amorphous InGaZnO4 with a low mass density of 5.53 g cm⁻³, In atom (neighbours O at 2.06, 2.13, 2.14, 2.19 and 2.22 Å; nearest metal Ga at 3.00 Å; 3.96 Å from the defect) at an O vacancy (charge +2; the missing O was bonded to 3 In and 1 Ga; nearest metals In at 1.7 Å, Ga at 2.5 Å, In at 2.5 Å, In at 2.6 Å and Zn at 3.0 Å); LAK ΔSCF on r2SCAN geometries (remark: not checked against measurements; a learned potential made the glass; includes a lasting rearrangement of the glass; without the cell's charged background, about 0.2 eV higher per unit of positive charge); In 3d core-level shift (CLS) from the mean In binding energy in the pristine film: 0.19 eV